Calculated properties

When Se (phase not stated) at ambient pressure is measured, the density is 4.81 g/cm³ (printed as specific gravity). PBEsol predicts that Se (space group P3121) (at 4 GPa) has a mass density of 6.062 g/cm³, a mean nearest-neighbor separation of 2.466 Å and a d_min(Se–any atom) of 2.466 Å.